Q: What does HSE give for Fe4GaAlN2 (space group #187)?
A: The magnetization M is 0.08 μ_B/atom.

Task: estimate the GGA-PBEsol result for ZrCo7 (space group #187).
Answer: enthalpy of formation 0.01 eV/atom

Q: What does GGA-PBEsol give for ScIrPdB2 (space group #119)?
A: The incompressibility is 234 GPa.

Task: estimate the HSE result for SrHOCl (space group #186).
Answer: computed energy band gap 6.55 eV

Q: What does GGA-PBEsol give for Ta3Cr2 (space group I4/mmm) (+2.4% biaxial strain in the (001) plane)?
A: The volume is 15.4 Å3/atom.

Task: estimate the r2SCAN+rVV10 result for WTiMo2Te8 (space group #44) (+2.4% strain along the [010] axis, no transverse cell relaxation).
Answer: mean nearest-neighbour (NN) spacing 2.735 Å, distance from molybdenum to the closest atom in its first coordination shell 2.732 Å and distance from Mo to its farthest first-shell neighbor 2.738 Å

Task: estimate the PET-OMat-S (machine-learned potential) result for HfTi2Zn3 (space group P4/mmm) (remark: without LO-TO splitting).
Answer: highest Γ-point phonon frequency 240 cm⁻¹

Task: estimate the PET-MAD-S 1.6 (machine-learned potential) result for Hf6PtSn (space group #147).
Answer: vt (polycrystal) 1.908 km/s and Debye temperature from elastic constants 231.8 K

Q: What does r²SCAN give for CaPdP (space group #194) (under biaxial strain of -2% in the (10-10) plane)?
A: The volume is 19.5 Å3/atom.

Q: What does r2SCAN+D3(BJ) give for PF3 (space group P63mc) (at 4 GPa)?
A: The volume is 12.9 Å3/atom.

Q: What does GGA-PBEsol give for GeSnC (space group #13)?
A: The volume is 19.3 Å3/atom.

Task: estimate the r²SCAN result for CaMg2S3 (space group #15).
Answer: direction-averaged hole mass mh (harmonic mean) 0.561 m0 and energy per atom referenced to the Immm atomic arrangement -1.433 meV atom⁻¹

Task: estimate the PBEsol+SOC result for MoIr3Co2 (space group #187) (using the MoCu3Co2 cell parameters).
Answer: average DOS within approximately ±0.2 eV of the Fermi level 0.955 states/eV per atom, maximum site-projected spin moment 1.474 Bohr magnetons and largest absolute orbital contribution to an atom's magnetic moment 0.079 Bohr magnetons

Task: estimate the r²SCAN result for RhAgP2O8 (space group #12) (biaxially strained by +3% in the (001) plane, cell otherwise fixed) (remark: doubtful).
Answer: magnetization M 0.09 μ_B/atom

Task: estimate the GGA-PBEsol result for Y5CoHg4 (space group #123) (at p = 0.5 GPa).
Answer: average DOS within approximately ±0.2 eV of the Fermi level 0.886 states/eV per atom, spin polarisation near the Fermi level -4.68 % and maximum site-projected spin moment 0.935 Bohr magnetons

Task: estimate the optPBE-vdW result for LaYRh2In4 (space group C2/m) (at 4.5 GPa).
Answer: average DOS within approximately ±0.4 eV of the Fermi level 0.526 states/eV per atom